## gas-phase reaction La(OtBu)3 → La(OH)(OtBu)2 + Me2C=CH2
transition-state theory on ωB97M(2)//PBE0-D3(BJ) results
remark: not checked against measurements
log10 of the HPL rate constant k∞ in s⁻¹ at 200 °C: -16.9
log10 of the HPL rate constant k∞ in s⁻¹ at 300 °C: -11.6
log10 of the HPL rate constant k∞ in s⁻¹ at 400 °C: -7.8

## clean copper (111) surface, reaction [C2H4]H* + RuO4 → [C2H4]ORuO2(OH)* at a full inhibitor layer of iodoethane (bound by EtI → C2H5* + I*; 2.7 per nm²), at a gas pressure of 10 Pa, in a 1.48 nm² simulation cell
transition-state theory on r2SCAN+rVV10 results
remark: not checked against measurements; an upper limit; with estimated vibrations
log10 of the reaction probability per surface collision at 250 °C: 0.0

## HfZrO₄ (HZO) (Pc, No. 7), substitutional W impurity at the Hf site next to interstitial O (W_Hf–Oᵢ), polar orthorhombic phase, Hf and Zr in alternate (001) planes, charge +2, on the O site with 2 Zr at 2.04 to 2.16 Å and 1 Hf at 2.13 Å, atom: O with 1 O at 1.44 Å, 2 Zr at 2.11 to 2.15 Å and 1 Hf at 2.70 Å, part of the defect
DFT-r2SCAN results
ground-state partial charge on oxygen from Bader analysis: -0.68 e

## the aqueous cleavage of the Si-H bond of Si(SiH3)(OH)2-H (a cluster model of silicon) by OH⁻, 3 further explicit waters, etchant at 1 mol/L, associative path
DLPNO-CCSD(T)/CBS//B3LYP-D4 plus ωB97M-V/SMD solvation results
remark: this method missed its lab check
relative Gibbs energy of the post-reaction complex (25 °C, separated reactants as zero): -101.6 kJ mol⁻¹

## PH₃ on CH₃-terminated Si(111), all top-layer Si dangling bonds capped by CH₃, non-dissociative adsorption, θ = 0.87 nm⁻²
r2SCAN+rVV10 results
remark: not checked against measurements
adsorption energy, defined as E(adsorbate/surface) − E(surface) − E(free adsorbate): -0.14 eV

## gas-phase reaction Mo(CF3)F5 → MoF5 + CF3
a collision-limit estimate on CCSD(T)//PBE0-D3(BJ) results
remark: not checked against measurements
log10 of the upper limit to the high-pressure-limit rate constant (s⁻¹) at 200 °C: 10.3
log10 of the upper limit to the high-pressure-limit rate constant (s⁻¹) at 300 °C: 12.0
log10 of the upper limit to the high-pressure-limit rate constant (s⁻¹) at 400 °C: 13.1

## amorphous InGaZnO₄ with a low mass density of 5.24 g cm⁻³, Ga atom (bonded to 4 O at 1.80 to 1.91 Å), non-defective cell, melt-quench realization 6
HSE06 on r2SCAN geometries results
remark: such values missed their lab check; a learned potential made the glass
⁷¹Ga C_Q: -20.3 MHz

## pristine MgO (100) facet, surface Mg atom (bonded to 5 O, and to Cl of the adsorbate; 0.1 Å above the adsorbate-free surface's top heavy atom) beside intact adsorbed MoO2Cl2, coverage = 0.71/nm2
HSE06 ΔSCF on r2SCAN+rVV10 geometries results
remark: its lab check passed, but had no case like this; its calibration, in a metal, may not carry over; a bond of the surface opens
Mg 2p3/2 XPS binding energy referred to the vacuum level of the surface before adsorption and calibrated to a single measured peak: 53.89 eV